Calculated properties

formula; functional; specific resistance [fΩ m²]
a Σ19(331) grain boundary in Cu with its roomy atom taken out; r2SCAN (our DFT code, on a learned potential's structure); 0.211
a Σ7(123) grain boundary in Cu with O for its roomy atom and its tight atom taken out; LDA (CP2K, on a learned potential's structure); 0.716
a Σ3(111) grain boundary in Mo with O in hole 1 and C in hole 3; LDA (CP2K, on a learned potential's structure); 1.797
Σ = 5 (210) boundary in cobalt containing sulfur in interstitial void 1; r2SCAN (our DFT code, cutoff ev: 600, lead ang: 30, mesh ang: 32, transmission mesh ang: 130); 1.324
Σ11(113) GB in Cu with interstitial S at site 2; r2SCAN (CP2K, on a learned potential's structure, mesh ang: 28, transmission mesh ang: 130); 1.107
Ru (11-23) grain boundary; r2SCAN (our DFT code, on a learned potential's structure, cutoff ev: 500, lead ang: 30, mesh ang: 28, transmission mesh ang: 130); 0.615
a Σ3(111) grain boundary in Mo with C for its tight atom; LDA (CP2K, on a learned potential's structure, transmission mesh ang: 130); 1.172
a Σ5 twist (100) grain boundary in Cu with O in hole 2 and S for its tight atom; r2SCAN (our DFT code, on a learned potential's structure); 1.082
(10-13) grain boundary in ruthenium with interstitial carbon at both site 1 and site 3; r2SCAN (CP2K, on a learned potential's structure, f shell: True, mesh ang: 28, transmission mesh ang: 130); 0.622
(10-11) GB in Ru modeled in a cell enlarged by a factor of 2 with O substituting for Ru at the site of large Voronoi volume; r2SCAN (CP2K, on a learned potential's structure, mesh ang: 28, transmission mesh ang: 130); 0.627
Σ17(410) grain boundary in Mo with O at interstitial site 1 and S at the tight substitutional site; LDA (CP2K, on a learned potential's structure); 1.004
second variant of the (11-23) grain boundary in ruthenium with sulfur occupying interstice 1; r2SCAN (CP2K, on a learned potential's structure, f shell: True, mesh ang: 28, transmission mesh ang: 130); 0.693